{"formula": "cubic Be4FePb", "sg": "F-43m, cubic", "xc": "DFT (r2SCAN)", "bulk modulus [GPa]": 130}
{"formula": "Sr2NbO4", "sg": "I4/mmm", "xc": "MACE-MPA-0 (machine-learned potential)", "bulk modulus [GPa]": 118}
{"formula": "rhombohedral KBiZr2O6", "sg": "R3, rhombohedral", "xc": "DFT (r2SCAN)", "bulk modulus [GPa]": 101}
{"formula": "rhombohedral DyInSe2", "sg": "R-3m, rhombohedral", "xc": "SevenNet-0 (machine-learned potential)", "bulk modulus [GPa]": 39}
{"formula": "Ti2FeIr2PdZn2", "sg": "P-4m2", "xc": "DFT (PBEsol)", "bulk modulus [GPa]": 220}
{"formula": "La3ScPt4", "sg": "P4/mmm", "xc": "SevenNet-0 (machine-learned potential)", "bulk modulus [GPa]": 98}
{"formula": "hexagonal Cs4RbKAs2", "sg": "P-6m2, hexagonal", "xc": "PET-MAD-S 1.6 (machine-learned potential)", "bulk modulus [GPa]": 12}
{"formula": "tetragonal Li4NpO5", "sg": "I4/m, tetragonal", "xc": "DFT (PBEsol)", "bulk modulus [GPa]": 89}
{"formula": "trigonal CaH2Se2", "sg": "P-3m1, trigonal", "xc": "rVV10", "bulk modulus [GPa]": 18}
{"formula": "orthorhombic CdF2 (cadmium difluoride)", "sg": "Pnma, orthorhombic", "case": "with the lattice vectors of CaF2", "xc": "PET-MAD-S 1.6+D3(BJ) (machine-learned potential)", "bulk modulus [GPa]": 83, "expt.": "unstrained CdF2 (fluorite, Fm-3m): bulk modulus = 100.53 GPa (295 K, isothermal, ultrasonic pulse)"}
{"formula": "tetragonal Ba2Lu2O5", "sg": "P4/mmm, tetragonal", "xc": "SOGGA", "bulk modulus [GPa]": 105}
{"formula": "monoclinic Mg2AgGaTe3Se", "sg": "Cm, monoclinic", "xc": "DFT (PBEsol)", "bulk modulus [GPa]": 44}